First-principles data

Formula, Symmetry, System, Theory, Remark, IP [eV], experiment
rhombohedral As6Hf4O24Sr(01-12) surface, R-3, "top layer As, then O, from the bulk band edges", hybrid DFT (HSE06), -, 8.93, -
BaCr2(P2O7)2, P-1, "(01-1) surface, ending in O (out of CrO) over Cr (out of CrO) and O, from the bulk band edges", r²SCAN+U, -, 6.70, -
tetragonal Li4O5U(110) surface, I4/m, "top layer Li, then O, from the bulk band edges", hybrid DFT (HSE06), -, 6.59, -
AgZn2InTe4, I-42m, "(001) surface, ending in half a plane of Zn over 2 Te, from the bulk band edges", hybrid DFT (HSE06), -, 5.31, -
α-uranium oxytetrafluoride(11-20) surface, -, "top layer 2 F, then F, from the bulk band edges", hybrid DFT (HSE06), -, 10.89, -
AuSb2F12, P-1, "(101) surface, ending in 2 F over F, from the bulk band edges", hybrid DFT (HSE06), -, 10.25, -
monoclinic FeO8P2Sn(001) surface, P2_1/m, "top layer O, then P, from the bulk band edges", r²SCAN+U, -, 8.43, -
tetragonal AgFeS2 (silver iron sulfide), I-42d, "(101) facet, top layer S, then Fe, from the bulk band edges", hybrid DFT (HSE06), -, 6.86, -
tetragonal O4SnTi(100) surface, I4_1md, "top layer O, then TiSnO2, from the bulk band edges", DFT (r2SCAN), -, 7.68, -
monoclinic GdGeKS4(10-1) surface, P2_1, "top layer Gd, then S, from the bulk band edges", hybrid DFT (HSE06), -, 5.86, -
monoclinic Ba6S3Se2Te(100) surface, C2/m, "top layer Ba2TeS, then BaSeS, from the bulk band edges", hybrid DFT (HSE06), -, 4.88, -
B2 barium sulfide(211) surface, -, "top layer BaS, then BaS, from the bulk band edges", r²SCAN+rVV10, -, 4.33, "BaS (cubic, Fm-3m): ionisation energy = 4.9 eV (298 K, photoelectric threshold)"
tetragonal TbPS4 (terbium thiophosphate), I4_1/acd, "(213) facet, top layer S (out of PS), then 2 S (out of Tb2S2), S, 2 S, 2 Tb (out of Tb2S2), P (out of PS) and P3S3, from the bulk band edges", hybrid DFT (HSE06), 4f levels left out, 7.15, -
CuMg2InS4, I-42m, "(001) surface, ending in half a plane of CuIn over 2 S, from the bulk band edges", hybrid DFT (HSE06), -, 5.44, -
monoclinic CsMo2O8Y(100) surface, P2/c, "top layer half a plane of Cs, then O, from the bulk band edges", DFT (r2SCAN), -, 5.21, -
cubic F3NSr3(210) surface, Pm-3m, "top layer F (out of SrF2), then SrF (out of Sr2NF) and SrF2, from the bulk band edges", DFT (r2SCAN), -, 3.03, -
orthorhombic ordered MgSe0.8S0.2(010) surface, Immm, "top layer Mg5Se4S, then Mg5Se4S, from the bulk band edges", DFT (r2SCAN), -, 5.19, -
spinel magnesium orthosilicate(111) surface, -, "top layer half a plane of Mg, then 4 O, from the bulk band edges", hybrid DFT (HSE06), -, 5.30, -
monoclinic Ga2P4Sr3(110) surface, C2/c, "top layer Sr, then P, from the bulk band edges", DFT (r2SCAN), -, 3.08, -
triclinic CaFeLaO6Sb(1-11) surface, P1, "top layer O, then O and La, from the bulk band edges", r²SCAN+U, -, 4.25, -
orthorhombic BaGd2O4(001) surface, Pnma, "top layer O, then O and Ba, from the bulk band edges", DFT (r2SCAN), -, 4.90, -
monoclinic Ba2O5Y2(010) surface, C2/m, "top layer Ba2O5Y2, then Ba2O5Y2, from the bulk band edges", hybrid DFT (HSE06), -, 4.39, -
Ba3AsN, C2/m, "(110) surface, ending in BaAs over 2 Ba, from the bulk band edges", r²SCAN+rVV10, -, 2.92, -
monoclinic Ba2S4Sn(110) surface, P2_1/c, "top layer Ba, then S, from the bulk band edges", hybrid DFT (HSE06), -, 4.86, -
keutschite (AgAsCu2S4), -, "(102) facet, top layer S, then AgCu2AsS2, from the bulk band edges", hybrid DFT (HSE06), -, 6.16, -
monoclinic Ag2Te3Zr(20-1) surface, C2/m, "top layer Te, then Te and Zr, from the bulk band edges", r²SCAN+rVV10, -, 5.09, -
C9H9ClCuN5, P-1, "(111) surface, ending in H over CHCl, from the bulk band edges", hybrid DFT (HSE06), -, 6.64, -
IrSbP, P21/c, "(010) surface, ending in P over Sb, from the bulk band edges", hybrid DFT (HSE06), -, 5.64, -
triclinic ordered Ga1.75Al0.25O3(110) surface, P-1, "top layer Ga3AlO8, then 4 Ga, from the bulk band edges", hybrid DFT (HSE06), -, 7.96, -
trigonal Mn3Nb6O11(10-10) surface, P-3m1, "top layer half a plane of O, then MnO, from the bulk band edges", hybrid DFT (HSE06), -, 4.39, -
orthorhombic RbF·H2O(100) surface, Pnma, "top layer Rb, then F, from the bulk band edges", DFT (r2SCAN), -, 5.73, -
CaLaCrWO6, Pc, "(010) surface, ending in 2 O over Ca, from the bulk band edges", hybrid DFT (HSE06), -, 3.97, -